[HISS] 4H-SiC, P-H pair (P_C–H_i), at the h site of C, total magnetic moment 0 μ_B for q = +2 and 1 μ_B for q = +1, metastable configuration for q = +2 (remark: one charge is never the lowest (negative U); the pair isn't bound at some charges): mass-weighted displacement ΔQ between the charge states (+2/+1) = 2.87 amu^½ Å, largest displacement of an atom between the charge states (+2/+1) = 2.06 Å
[LAK on r2SCAN geometries] amorphous In-Ga-Zn oxide (In:Ga:Zn = 10:1:1), O atom (bonded to 3 In; 3.02 Å from the defect) at an O vacancy holding one H (charge -1; as H on metal; the missing O was bonded to 3 In and 1 Ga; nearest metals In at 1.8 Å, Ga at 1.9 Å, In at 2.4 Å, In at 2.8 Å and In at 3.4 Å) (remark: such values missed their lab check; a learned potential made the glass; it may ionize in a larger cell; metals trap two of the electrons, and in HSE06 such forms are almost never as stable as charge +1): quadrupole coupling C_Q of ¹⁷O = 5.39 MHz